Calculated properties

Within DD-PBE0 on HSE06 geometries, a N atom occupying an O lattice site complexed with a Mg atom occupying a Zr lattice site (NO–MgZr) in m-ZrO₂ (charge +2, spin 1/2, on the O site with 3 Zr at a mean 2.09 Å, about C1 symmetry, nucleus: Zr with 7 O at 2.09 to 2.28 Å, 3.31 Å from the atom with the most spin) (remark: the isotropic part is numerically unsure by about 3 MHz; the isotropic part lacks core polarization) is found to have an isotropic ⁹¹Zr hyperfine coupling a of -16.7 MHz. N on O's site next to Sr on Hf's site in HfZrO4 [Pc] (polar orthorhombic phase, Hf and Zr in alternate (001) planes, charge +2, spin 1/2, on the O site with 2 Hf and 1 Zr at a mean 2.11 Å, about C1 symmetry, nucleus: Zr with 6 O at 1.99 to 2.48 Å and 1 N at 2.23 Å, 2.23 Å from the atom with the most spin) was studied in HSE06 (remark: the isotropic part is numerically unsure by about 3 MHz; the isotropic part lacks core polarization), where its isotropic ⁹¹Zr hyperfine coupling a equals -18.3 MHz.